Simulation summary

At the DFT (r2SCAN) level, ScGaSiO5 in Cc shows a volume of 11.2 Å³ per atom.
At the DFT (r2SCAN) level, triclinic BaAuInO<sub>4</sub> in P-1 shows a volume of 16.8 Å³ per atom.